According to r2SCAN, an added carbon atom in amorphous TiN (in one cell, at the most stable site, with nearby atoms Ti 2.10, Ti 2.12, Ti 2.13, Ti 2.15, Ti 2.20, Ti 2.28 Å away) (remark: a most stable site has a host atom moved to another place, and a lower one may have been missed; a learned potential made the glass) has a frequency of the lowest of three localized C vibrations with the host held fixed of 459 cm^-1, a vibrational wavenumber of C in the frozen host (intermediate of three modes) of 546 cm^-1 and a C vib. freq. (highest of 3, fixed host) of 638 cm^-1. At the r2SCAN level, an added carbon atom in amorphous Ta75Si25 (in one cell, at the most stable site, with nearby atoms Ta 2.11, Ta 2.12, Ta 2.19, Ta 2.21, Ta 2.29, Ta 2.31 Å away) (remark: a learned potential made the glass) shows a frequency of the lowest of three localized C vibrations with the host held fixed of 485 cm^-1, a vibrational wavenumber of C in the frozen host (intermediate of three modes) of 625 cm^-1 and a C vib. freq. (highest of 3, fixed host) of 724 cm^-1.